optPBE-vdW run on hexagonal AgScGe(11-20) slab (P-6m2), film thickness 4.3 Å finished: DOS near E_F (about ±0.2 eV) = 0.711 states/eV per atom
TM run on tetragonal SnGa2In(100) slab (P4/nmm), film thickness 9.8 Å finished: DOS near E_F (about ±0.2 eV) = 0.492 states/eV per atom